DFT results

[Boltzmann equation in r2SCAN] SrLaAlSiO6 (F-43m), temperature: 600: r²SCAN-calculated mean κ_ph at 600 K = 6.6 W/(m K), smallest principal value of the lattice thermal conductivity tensor at 600 K from the Boltzmann transport equation with r²SCAN = 6.61 W/(m K), ratio of maximum to minimum directional lattice thermal conductivity at 600 K from the Boltzmann transport equation with the r2SCAN functional = 1.00, mean phonon Γ/ω at 600 K (r2SCAN BTE) = 3.90 %, Wigner coherence term as a fraction of the total lattice thermal conductivity at 600 K (r2SCAN, Boltzmann transport) = 15.00 %
[Boltzmann equation in r2SCAN] Ba2CaAl2O6 (R-3m), temperature: 600: r²SCAN-calculated mean κ_ph at 600 K = 1.23 W/(m K), smallest principal value of the lattice thermal conductivity tensor at 600 K from the Boltzmann transport equation with r²SCAN = 1.10 W/(m K), ratio of maximum to minimum directional lattice thermal conductivity at 600 K from the Boltzmann transport equation with the r2SCAN functional = 1.18, mean phonon Γ/ω at 600 K (r2SCAN BTE) = 7.20 %, Wigner coherence term as a fraction of the total lattice thermal conductivity at 600 K (r2SCAN, Boltzmann transport) = 52.00 %